First-principles data

formula	case	theory	remark	equilibrium trap charge state with EF at Ev of a-HfO2 [e]	q at EF = E_CBM of amorphous HfO2 [e]
O vacancy in the vicinity of the a-SiO2/a-HfO2 interface	0.8 Å from interface 1 on the amorphous SiO2 side	TASK	one site in one model; shallow levels aren't counted; a nearby site is lower; a lower state of another sort isn't counted	2	0.00
an O vacancy near the interface of amorphous HfO2 on amorphous Al2O3	3.0 Å into the amorphous Al2O3 from interface 1, at a site bonded to 3 Al	TASK	one site in one model; shallow levels aren't counted; a lower structure may be missing	2	0.00